Ba2LaReO6 (C2/m), (011) surface; RPBE (remark: relaxed again into space group P-1); H adsorption energy (RPBE): -0.44 eV
Co2Ni3P3 (I4/mmm, No. 139), (001) face, slab: large; RPBE; H adsorption energy (RPBE): -0.17 eV; S adsorption energy (RPBE): -0.08 eV; difference in energy of adsorption (H minus S) at the GGA-RPBE level: -0.08 eV
Rh2SiSb (P21/m, No. 11), (001) face, slab: large; RPBE; H adsorption energy (RPBE): -0.02 eV
MgCr3N4 (P21/m, No. 11), (100) face, slab: large; RPBE; H adsorption energy (RPBE): -0.42 eV; Cl adsorption energy (RPBE): -0.95 eV; difference in energy of adsorption (H minus Cl) at the GGA-RPBE level: 0.52 eV
Pt8Al (I4/mmm, No. 139), (301) face, slab: large; RPBE; H adsorption energy (RPBE): -0.35 eV; O adsorption energy (RPBE): 0.82 eV; difference in energy of adsorption (H minus O) at the GGA-RPBE level: -1.16 eV
ThSnGe (Cmcm, No. 63); RPBE (remark: −0.14 eV on another face); H adsorption energy (RPBE): 0.21 eV
CrB-type scandium monosilicide, (010) face, slab: large; RPBE; H adsorption energy (RPBE): -0.24 eV
MgPd4 (Cmmm, No. 65), (151) face; RPBE; H adsorption energy (RPBE): -0.46 eV; O adsorption energy (RPBE): 1.10 eV; difference in energy of adsorption (H minus O) at the GGA-RPBE level: -1.56 eV